With transition-state theory on r2SCAN-D4//PBE0-D3(BJ), we obtain for the gas-phase reaction HfMe4 + H2O → HfMe3(OH) + CH4 (remark: not checked against measurements; a structure keeps a stray imaginary mode; the reactants first form a complex; the barrier from the reactants' complex may be much higher) a log10 of the rate per molecule in s⁻¹ at a co-reactant partial pressure of 100 Pa and 200 °C of 4.6, a log10 of the rate per molecule in s⁻¹ at a co-reactant partial pressure of 100 Pa and 300 °C of 4.3 and a log10 of the rate per molecule in s⁻¹ at a co-reactant partial pressure of 100 Pa and 400 °C of 4.2. Calculations on the gas-phase reaction Ta(OMe)5 + HF → TaF(OMe)4 + MeOH with transition-state theory on PBE0-D3(BJ) (remark: not checked against measurements; the reactants first form a complex; a lower saddle may have been missed; the barrier from the reactants' complex may be much higher) yield a log10 of the rate per molecule in s⁻¹ at a co-reactant partial pressure of 100 Pa and 200 °C of 5.9, a log10 of the rate per molecule in s⁻¹ at a co-reactant partial pressure of 100 Pa and 300 °C of 5.2 and a log10 of the rate per molecule in s⁻¹ at a co-reactant partial pressure of 100 Pa and 400 °C of 4.8. With transition-state theory on ωB97M(2)//PBE0-D3(BJ), we obtain for the gas-phase reaction SiBr4 + H2S → SiBr3(SH) + HBr (remark: not checked against measurements; the barrier from the reactants' complex may be much higher) a log10 of the rate per molecule in s⁻¹ at a co-reactant partial pressure of 100 Pa and 200 °C of -14.1, a log10 of the rate per molecule in s⁻¹ at a co-reactant partial pressure of 100 Pa and 300 °C of -11.1 and a log10 of the rate per molecule in s⁻¹ at a co-reactant partial pressure of 100 Pa and 400 °C of -8.9. With transition-state theory on ωB97M-V//PBE0-D3(BJ), we obtain for the gas-phase reaction Ru(dmpd)2 + H2 → Ru(dmpd)H + Hdmpd (dmpd: 2,4-dimethylpentadienyl) (remark: not checked against measurements; the saddle lies below the separated products; oxidative addition wasn't searched) a log10 of the rate per molecule in s⁻¹ at a co-reactant partial pressure of 100 Pa and 200 °C of -11.7, a log10 of the rate per molecule in s⁻¹ at a co-reactant partial pressure of 100 Pa and 300 °C of -7.5 and a log10 of the rate per molecule in s⁻¹ at a co-reactant partial pressure of 100 Pa and 400 °C of -4.6.